Computed values

## anatase TiO2 (space group I41/amd), Sn on Ti's site, charge +1, spin 1/2, about C2v symmetry, nucleus: Ti with 6 O at 1.81 to 2.13 Å, 2.13 Å from the atom with the most spin, mean of 2 alike
HSE06 results
isotropic hyperfine parameter a for ⁴⁷Ti: 2.84 MHz
titanium-47 axial hyperfine parameter b, defined by A∥ = a + 2b: -0.16 MHz
⁴⁷Ti quadrupolar coupling constant: 28.4 MHz
nuclear quadrupole coupling asymmetry η: 0.33
Voronoi spin population of the atom: -0.020 electrons
s-orbital spin population in the atom's PAW sphere: -0.001 electrons